Calculated properties

With GGA-PBE, we obtain for ScSi₂TaO₈ (No. 119) a bulk elastic modulus of 215 GPa. Calculations on SrCaSbI (P4/mmm) with r2SCAN+D3(BJ) yield a bulk elastic modulus of 32 GPa. Calculations on ordered Hf₀.₈Zr₀.₂Se₂ (No. 164) with PET-OMat-S+D3(BJ) (machine-learned potential) yield a bulk elastic modulus of 40 GPa. Calculations on Pb₂MoWO₈ (No. 82) with GGA-PBEsol yield a bulk elastic modulus of 75 GPa. Calculations on Ti₂Mo₂CN (No. 119) with PET-OMAD-S (machine-learned potential) yield a bulk elastic modulus of 186 GPa. With GGA-PBE, we obtain for AlIn₂Ga₂P₅ (No. 119) a bulk elastic modulus of 70 GPa. Calculations on Hf4ZrTiN4 (Pm) with PET-MAD-S 1.6 (machine-learned potential) yield a bulk elastic modulus of 178 GPa. With RPBE, we obtain for ordered Sn₀.₆₂₅Si₀.₃₇₅ (No. 215) a bulk elastic modulus of 45 GPa.